Calculated properties

transition-state theory on ωB97M-V//r2SCAN+rVV10 run on amorphous Al2O3 surface with an OH density of 7.2 nm⁻², reaction SiPh(OMe)3 → SiPh(OMe)2* + OMe* (SiPh(OMe)3 = trimethoxy(phenyl)silane), surface cell area 2.22 nm², p = 10 Pa (remark: r2SCAN+rVV10 missed its lab check on sticking probabilities; one patch of a glass that a learned potential made; the slab has a lower form; with estimated vibrations) finished: base-10 logarithm of the unimolecular rate constant from the adsorbed state in s⁻¹ at 250 °C = 1.2
HSE06-D3(BJ)//r2SCAN+rVV10 run on Si(100) (2×1) reconstructed surface with every dimer atom capped by one H, reaction Hf(MeCp)2Me2 → Hf(MeCp)2Me* + Me* (opening one of the surface's Si-Si bonds; Hf(MeCp)2Me2 = dimethylbis(methylcyclopentadienyl)hafnium), 1.18 nm² supercell (remark: r2SCAN+rVV10 missed its lab check on barriers; a lower path may exist; a structure isn't fully relaxed; crowded by its periodic images) finished: E_TS − E_IS, with the adsorbed state as initial state (IS) = 1.73 eV, E_TS relative to the separated reactants = 0.98 eV
HSE06-D3//r2SCAN+rVV10 run on AlMe3 adsorbed on β-Si3N4(10-10) with 4.5 NH2 and 4.5 NH per nm², adsorbed as the whole molecule, 0.76 per square nanometre (remark: not checked against measurements) finished: adsorption energy relative to ½ Al2Me6 = -1.17 eV
r2SCAN meta-GGA run on interstitial-type F defect in an electrode/dielectric/electrode stack of Ru(0001) and amorphous HfO2, interface #1, 2.1 Å from the electrode's outermost atomic layer, 10.5×10¹³/cm² (remark: one site in one model) finished: ΔN_Bader of the electrode due to the defect (positive for electrons gained) = -0.58, minimum bond length at the F atom (F–Hf bond) = 2.12 Å, QTAIM atomic charge of F = -0.78 e
r2SCAN meta-GGA run on N_O in low-density a-InGaZnO4 (4.75 g/cm³), net charge 0, bond distances: N-Ga 1.89 Å, N-In 2.15/2.25 Å (remark: a learned potential made the glass) finished: Bader charge on that N atom = -1.14 e
transition-state theory on r2SCAN+rVV10 run on Mo adatom on pseudomorphic 2 ML Ag/Ru(0001) (remark: not checked against measurements; a lower site may have been missed; the adatom is metastable, as it's lower once it enters or rearranges the surface; the added element's arrangement is assumed; the prefactor is assumed, and may be tenfold off; only a scale, as the barrier is under 3 kT) finished: rate constant k_hop(25 °C) per path, easiest direction = 3.5e+12 s⁻¹, rate constant k_hop(100 °C) per path, easiest direction = 4.9e+12 s⁻¹, rate constant k_hop(250 °C) per path, easiest direction = 7.8e+12 s⁻¹, rate constant k_hop(400 °C) per path, easiest direction = 1.1e+13 s⁻¹
r2SCAN-D4/SMD//B3LYP-D4 run on aqueous cleavage of the Zn-O bond of Zn(OH)(H2O)2-OGa(OH)2(H2O) (a cluster model of an oxide of In, Ga, Zn or Sn, such as IGZO or ITO) by oxalic acid, plus 3 explicit H2O, etchant conc. 1 M, route beginning with attachment of the incoming group to the metal (remark: this method missed its lab check; includes the metal's uptake of water; the metal may hold too few waters; forms with a further bridge, which can be much lower, were left out) finished: ΔG(isolated reactants → Zn–O cleavage TS4) at 25 °C = -49.5 kJ/mol, relative free energy of the product complex (PC) at 25 °C, with the sum of the isolated reactants set to zero = -73.8 kJ/mol
scalar-relativistic r2SCAN run on isolated H⁰–Al⁰ atom pair, spin-polarized (unrestricted), lowest state found finished: expectation value of S² at a separation of 0.6 Å = 0.00, expectation value of S² at a separation of 0.7 Å = 0.00, expectation value of S² at a separation of 0.8 Å = 0.00, expectation value of S² at a separation of 0.9 Å = 0.00, expectation value of S² at a separation of 1 Å = 0.00, expectation value of S² at a separation of 1.1 Å = 0.00
B3LYP-D4/C-PCM with no outer waters run on neutral complex [Ta(H2PO2)(OH)4(H2O)] in water, octahedral, singlet, ligand bound by 1 O; ligand, in any protonation state: hypophosphite finished: O–H bond length for the most positively charged H = 0.971 Å, zero-point vibrational energy (ZPVE) = 272.7 kJ/mol, co-ordination number of the tantalum centre = 6
r2SCAN meta-GGA run on 4H-SiC (P63mc), Mg on Si's site next to interstitial H, 4H polytype, charge -1, Cs symmetry, local vibrational mode: the highest of 3, mainly a stretch of C-H finished: KE(defect H)/KE(mode) = 0.94, squared amplitude of the normalized mass-weighted eigenvector on a C atom 1.09 Å from the defect H = 0.06, tilt of the defect H atom's oscillation direction away from the c-axis = 19 degrees
PBE0-D3(BJ)/SMD//B3LYP-D4 run on Si–O bond cleavage in Si(OH)3-OSiH3 (a cluster model of SiO2) by HF2⁻ in aqueous solution, 1 M etchant, 2 more waters treated explicitly, associative channel (remark: this method missed its lab check) finished: relative free energy of the product complex (PC) at 25 °C, with the sum of the isolated reactants set to zero = 1.6 kJ/mol
r2SCAN meta-GGA run on amorphous InGaZnO_x (In/Ga/Zn molar ratio 3/1/1), Zn atom (bonded to 4 O; 2.07 Å from the defect) at an O vacancy (charge +2; the missing O was bonded to 2 In, 1 Ga and 1 Zn; nearest metals Zn at 2.1 Å, In at 2.5 Å, In at 2.5 Å, Ga at 2.7 Å and In at 3.5 Å) (remark: such values missed their lab check; a learned potential made the glass; includes a lasting rearrangement of the glass; the sign means little, as η is near 1) finished: ⁶⁷Zn quadrupole coupling C_Q (eQV_zz/h) = -26.0 MHz, electric-field-gradient (EFG) asymmetry η = 0.93
one-shot HSE06 on r2SCAN+rVV10 orbitals and geometries run on polar o-phase (Pca21) HfO2 (111) film with 5 layers of metal ions and vacuum on both sides, top and bottom surfaces each with 4 adsorbed HF per 45 Å² cell, polar direction c (remark: not checked against measurements) finished: bulk energy of the parent phase with respect to monoclinic P21/c bulk = 71.9 meV per cation
HSE06 + Boltzmann transport with a constant relaxation time run on cubic lutetium dihydride, r²SCAN geometry (remark: the same calculation in r2SCAN missed its lab check on Hall coefficients for a constant mean free path) finished: ordinary R_H (295 K, B → 0) = 0.006 ×10⁻¹⁰ m³/C
optB88-vdW//rev-vdW-DF2 run on SiHBr2* → SiHBr* + Br* on the Si-terminated (10-11) surface of hexagonal MoSi2 (remark: not checked against measurements; the surface itself rearranges) finished: surface reaction energy ΔE, each adsorbate in its own cell = -0.79 eV
r2SCAN+rVV10 run on clean TiN(100), surface Ti atom (bonded to H and 5 N; 0.1 Å below the adsorbate-free surface's top heavy atom; one of 4 alike) beside reacted trisilylamine (rearranged), areal coverage of 0.86 per square nanometer (remark: other products may be lower) finished: Ti–H bond length = 1.95 Å, min. Ti-N bond distance = 2.01 Å, maximum bond distance r_max(Ti–N) = 2.24 Å